| Compound | Method | Remark | log10 of the forward rate constant in s⁻¹ at 200 °C | log10 of the forward rate constant in s⁻¹ at 300 °C | log10 of the forward rate constant in s⁻¹ at 400 °C | lg(k_rev/s⁻¹) at 300 °C, site-normalised, unit coverages |
|---|---|---|---|---|---|---|
| dissociation step *CCHCHCO → *CHCHC + *CO on the (10-11) facet of Ru | harmonic transition-state theory on rev-vdW-DF2 | this method missed its lab check on barriers | 6.2 | 7.6 | 8.6 | 1.5 |